Computed values

We ran HSE06 on Y on the Zr site (Y_Zr) (12-fold site) in Zr5Te4 (I4/m) (substituted fraction x = 1/15) and found that its density of states within about 0.4 eV of the Fermi level is 0.561 states/eV per atom.
When neutral Se on the Ta site (Se_Ta) in WNb2TaSe8 (Pmm2) (48-atom supercell) is calculated with rev-vdW-DF2, the density of states within about 0.4 eV of the Fermi level is 0.529 states/eV per atom.
We ran PBEsol on O on the N site (O_N) in Ti5C4N (R-3m) (substituted fraction x = 1/4) and found that its density of states within about 0.4 eV of the Fermi level is 0.255 states/eV per atom.
We ran LDA on the neutral Zr vacancy (V_Zr) (site 1 of 3) in AgZr5 (P4/mmm) (24-atom supercell) and found that its density of states within about 0.4 eV of the Fermi level is 1.122 states/eV per atom.